DFT results

1. La₃Y₂Ta₂O₁₂ (Cm, No. 8): GGA-PBEsol volume 14.4 Å³/atom
2. LaNi₂Ge₂ (I4/mmm, No. 139): r2SCAN meta-GGA volume 17.3 Å³/atom